First-principles data

formula & space group & case & method & remark & result \\
\hline
hydroxylated anatase TiO$_2$ (001) facet with 4.7 singly coordinated OH groups per nm² & - & C atom (bonded to 2 N, and to Ti of the surface) of intact adsorbed 1,3-dimethylimidazol-2-ylidene, coverage 0.78 × 10¹⁴ cm⁻² & r²SCAN+rVV10 & the real surface's full reconstruction is left out; at best metastable, as a reacted form is lower & C-N bond distance 1.36 angstrom; C–Ti bond length to the surface 2.29 angstrom; Δz above the uppermost heavy atom of the adsorbate-free surface 0.8 angstrom \\
orthorhombic HfO$_2$ & Pca2$_1$ & $\mathrm{C_{O}}$–$\mathrm{N_{O}}$ pair, defect charge 0, O site with CN = 4, C1 point symmetry & DFT-r2SCAN & - & C-N bond distance at the defect site 1.456 angstrom; net integrated spin magnetization 1 μ_B \\